We ran harmonic transition-state theory on rev-vdW-DF2 on dissociation of adsorbed Ru(tmm)(CO)3 into adsorbed Ru(CO)3 and adsorbed tmm on Ru(10-15) bearing 11.8 H atoms per nm² (1.69 nm² cell, tmm: trimethylenemethane) (remark: this method missed its lab check on clean surfaces' barriers; a ligand is bound by another atom than usual; may be too fast, as any rise to the separated fragments isn't counted) and found that its log10 of the forward rate constant in s⁻¹ (200 °C) is 5.4, its log10 of the forward rate constant in s⁻¹ (300 °C) is 6.9 and its log10 of the forward rate constant in s⁻¹ (400 °C) is 7.9.